DFT results

Q: What does DFT-r2SCAN give for the Ti-F pair (Ti_Si–F_i) in 4H-SiC in P63mc (lowest-energy configuration for each charge state) (remark: not checked against measurements)?
A: The relaxation volume in charge state +1 with the Fermi level at the valence band maximum is 15.4 Å³, the relaxation volume ΔV_rel of the +1 charge state, Fermi energy at the conduction band edge is 15.7 Å³, the ∂E^f/∂ε_biax, (001) plane, tensile ε > 0, q = +1, EF = VBM is -332 meV/% and the dE_f/dε (uniaxial stress ∥ [100], tensile ε > 0, q = +1, EF = E_VBM) is -133 meV/%.

Task: estimate the rev-vdW-DF2 result for breakdown of CH3CCHCCH2 already adsorbed on Co/Si-terminated CoSi2(110) into CH2CCHC* and CH3* (remark: not checked against measurements).
Answer: reaction energy at infinite separation of the adsorbed species 0.84 eV

Task: estimate the r2SCAN on HSE06 geometries result for F on O's site next to P on Si's site in Si2N2O in Cmc21 (charge -1, spin 1/2, about C1 symmetry, nucleus: F with 1 Si at 1.59 Å, part of the defect, 3.33 Å from the atom with the most spin) (remark: this charge is never the stable one; in a test radical the isotropic part was over 25% off the all-electron value).
Answer: a_iso(¹⁹F) -1.24 MHz and anisotropic ¹⁹F hyperfine constant b (A∥ = a + 2b) 1.01 MHz

Q: What does DD-r2SCAN give for a Pt interstitial defect (Pt_i) in Si (total magnetic moment 1 μB for q = +1 and 0 μB for q = 0) (remark: such values missed their lab check)?
A: The vertical optical emission energy, conduction band to defect, charge +1 before capture is 1.02 eV and the vertical optical ionization energy, hole to the valence band, initial charge state +1 is 0.13 eV.

Q: What does optB88-vdW//rev-vdW-DF2 give for the reaction Ni(CH2CHCH2)(Cp)* → Ni(CH2CHCH2)* + (Cp)* on Ni/Si-terminated NiSi(111) precovered with 4.3 I per nm² (1.16 nm² of surface per periodic cell) (remark: the same calculation in rev-vdW-DF2 missed its lab check on clean surfaces' barriers; the layer rearranges into a higher form than its reference, and a lower one may exist; any barrier to entering the layer is left out; DFT didn't follow the whole path)?
A: The ETS − E(gas-phase reactant) is -0.38 eV.

Q: What does DFT-r2SCAN give for (100) cleavage through a layer of interstitial C in Mo in Im-3m (C areal density 2.52 nm⁻², i.e. 1 per 4 in-plane primitive cells, uncharged cell, interlayer spacing 1.58 Å at the cut) (remark: r2SCAN probably overstates the clean faces' magnetism)?
A: The tensile stress across the cleavage plane when rigidly opened by 2.2 Å is 11.1 GPa.

Task: estimate the HSE06 on r2SCAN+rVV10 geometries result for wurtzite-type AlN with beryllium substituted on 4.17% and germanium on 4.17% of the cation sites (fully relaxed Al44Be2Ge2N48 supercell, one special quasi-random structure) (remark: this method missed its lab check).
Answer: calculated energy band gap (counting any defect levels) 5.27 eV

Task: estimate the optB88-vdW//rev-vdW-DF2 result for Hf(CH3O)(MeCp)2(CH3) adsorbed on Hf/N-terminated HfN(100) (remark: the same calculation in rev-vdW-DF2 missed its lab check on binding energies).
Answer: adsorption free energy in the harmonic approximation at 200 °C and 10 Pa -1.01 eV, adsorption free energy in the harmonic approximation at 300 °C and 10 Pa -0.69 eV and adsorption free energy in the harmonic approximation at 400 °C and 10 Pa -0.37 eV

Task: estimate the r2SCAN on HSE06 geometries result for the Sc-Sc pair (ScZr–ScZr) in baddeleyite (ZrO2) (charge -1, spin 1/2, about C1 symmetry, nucleus: Sc with 7 O at 2.06 to 2.35 Å, part of the defect, 2.19 Å from the atom with the most spin) (remark: transition-metal guests' couplings missed their lab check; this charge is never the stable one).
Answer: a_iso(⁴⁵Sc) -15.5 MHz and b(⁴⁵Sc) (where A∥ = a + 2b) -0.24 MHz

Task: estimate the harmonic transition-state theory on optB88-vdW//rev-vdW-DF2 result for CH3CH2OH(ads) → CH2CH2OH(ads) + H(ads) on Me-amd-precovered (2.5 nm⁻²) Ir(111) (1.61 nm² cell, Me-amd: N,N'-dimethylacetamidinate) (remark: the same calculation in rev-vdW-DF2 missed its lab check on clean surfaces' barriers; any barrier to entering the layer is left out).
Answer: log10 of the reactive sticking probability at 300 °C, assuming no blocking by the layer -5.7

Task: estimate the HISS result for a Si₂Ge≡Si• centre near the interface of SiO2 on Si0.75Ge0.25(110) pseudomorphically strained to Si (0.8 Å into the Si0.75Ge0.25 from interface 2, total charge +1, reaction: Si-H → bare Si + H in a nearby bond) (remark: one path at one site in one model; an end point may not be fully relaxed; more than one step, with one saddle converged; the same calculation in HSE06 missed its lab check).
Answer: ETS (ref. neutral passivated site + h⁺ at the Si0.75Ge0.25 VBM) 2.52 eV

Task: estimate the r2SCAN with HSE06 band edges result for Mn at the Ta position (MnTa) in LiNbO3-type LiTaO3 (growth conditions chosen to minimise the dopant's formation energy, chemical potentials of -4.14 eV (Mn) and -8.3 eV (Ta) referenced to the elements) (remark: not checked against measurements).
Answer: ΔEf(q = +2) with the Fermi energy at the VBM 0.37 eV, ΔEf(q = +1) with the Fermi energy at the VBM 1.32 eV, ΔEf(q = 0) with the Fermi energy at the VBM 2.47 eV, ΔEf(q = -1) with the Fermi energy at the VBM 3.75 eV, ΔEf(q = -2) with the Fermi energy at the VBM 7.14 eV and ΔEf(q = -3) with the Fermi energy at the VBM 10.95 eV